BiGe2SbTe5 [Cm, No. 8], (010) surface, 12.1 Å slab by LAK (remark: doubtful: it includes the strain energy of another functional's geometry) -> γ_surf 0.08 J m-2
rock-salt NZr, (001) surface, 11.4 Å slab by PBE+rVV10L (remark: doubtful: it includes the strain energy of another functional's geometry) -> γ_surf 1.65 J m-2
PdPtTe4 [C2/m, No. 12], (010) surface, 6.1 Å slab by LDA (remark: doubtful: it includes the strain energy of another functional's geometry) -> γ_surf 0.90 J m-2
orthorhombic SSn [Pnma, No. 62], (010) surface, 6.0 Å slab by PBE -> γ_surf 0.38 J m-2
Ag2CeSe4Y [C2/m, No. 12], (100) surface, 12.3 Å slab by PBEsol -> γ_surf 0.21 J m-2
Pd2GeSi [P21], (100) surface, 4.9 Å film by r2SCAN (remark: doubtful: it includes the strain energy of another functional's geometry) -> γ_surf 0.57 J m-2
cubic P2Si, (001) surface, 11.4 Å slab by PET-OMat-S (machine-learned potential) -> γ_surf 0.49 J m-2
In2NP [P3m1, No. 156], (11-20) surface, 9.7 Å slab by r2SCAN -> γ_surf 0.46 J m-2
LuNiZnIn [F-43m], (110) surface, 6.9 Å film by PET-OMat-S (machine-learned potential) -> γ_surf 0.94 J m-2
CoAuSb4 [P2/m], (110) surface, 12.7 Å film by PBEsol -> γ_surf 0.67 J m-2
AsIn3PSb [Cm, No. 8], (010) surface, 8.7 Å slab by PET-MAD-S 1.6 (machine-learned potential) -> γ_surf 0.54 J m-2
Al3Cu2 [I4/mmm, No. 139], (101) surface, 10.9 Å slab by PBEsol -> γ_surf 1.34 J m-2
Zr3CN2 [P-3m1], (10-10) surface, 5.7 Å film by PET-OMat-S (machine-learned potential) -> γ_surf 2.52 J m-2
Al2As2BGaSb2 [Cm, No. 8], (010) surface, 6.0 Å slab by PET-MAD-S 1.6+D3(BJ) (machine-learned potential) -> γ_surf 0.84 J m-2
Ni3Sn [Pmmn], (100) surface, 4.2 Å film by r2SCAN -> γ_surf 1.52 J m-2
NTiZr [Cmmm, No. 65], (010) surface, 7.7 Å slab by LDA (remark: doubtful: it includes the strain energy of another functional's geometry) -> γ_surf 2.78 J m-2
hcp Re, (11-20) surface, 4.1 Å slab by PBEsol -> γ_surf 3.72 J m-2
AgAl5 [C2/m, No. 12], (100) surface, 7.0 Å slab by optB86b-vdW (remark: doubtful: it includes the strain energy of another functional's geometry) -> γ_surf 0.97 J m-2
Cu4Ni [C2/m, No. 12], (100) surface, 3.6 Å slab by LDA -> γ_surf 2.17 J m-2
Mg4Se3Te [R3m, No. 160], (11-20) surface, 6.5 Å slab by PET-OMAD-S (machine-learned potential) -> γ_surf 0.44 J m-2
HgTe [F-43m, No. 216], (110) surface, 14.1 Å slab by LAK (remark: doubtful: it includes the strain energy of another functional's geometry) -> γ_surf 0.15 J m-2
rutile CrO2, (100) surface, 8.9 Å slab by vdW-DF-cx (remark: doubtful: it includes the strain energy of another functional's geometry) -> γ_surf 1.46 J m-2
ilmenite NiTiO3 [R-3], (0001) surface, 13.6 Å film by PET-OMat-S (machine-learned potential) (remark: not the ground state) -> γ_surf 1.76 J m-2
Te [P3_121, No. 152], (0001) surface, 11.9 Å slab by PET-OMat-S+D3(BJ) (machine-learned potential) -> γ_surf 0.50 J m-2
Ge2Pb3Si [P3m1, No. 156], (11-20) surface, 4.5 Å slab by PBE -> γ_surf 0.43 J m-2
In2GaSbAs2 [P3m1], (11-20) surface, 6.6 Å film by PET-MAD-S 1.6+D3(BJ) (machine-learned potential) -> γ_surf 0.72 J m-2
AsGa2N [R3m, No. 160], (11-20) surface, 7.3 Å slab by PBE -> γ_surf 0.16 J m-2
GaN2Sc [P3m1, No. 156], (11-20) surface, 6.8 Å slab by vdW-DF-C09 (remark: doubtful: it includes the strain energy of another functional's geometry) -> γ_surf 1.67 J m-2
NiRuTa4 [I422, No. 97], (100) surface, 12.5 Å slab by PBE -> γ_surf 2.67 J m-2
AgAs2Co [P-3m1, No. 164], (11-20) surface, 5.7 Å slab by PBE -> γ_surf 0.84 J m-2
As2LaRh2 [P4/nmm, No. 129], (100) surface, 4.3 Å slab by PBE -> γ_surf 0.96 J m-2
CuO [P4_2/mmc, No. 131], (101) surface, 5.1 Å slab by PET-MAD-S 1.6 (machine-learned potential) -> γ_surf 0.67 J m-2